| Crystal | Space group | Functional | Volume-normalised absorption cross-section of a small spherical particle in water over 400–700 nm [μm²/μm³] | Volume-normalised absorption cross-section of a small spherical particle in water over 700–1350 nm [μm²/μm³] |
|---|---|---|---|---|
| CaIrAlSi2 | I-4m2 | r2SCAN | 15 | 5.8 |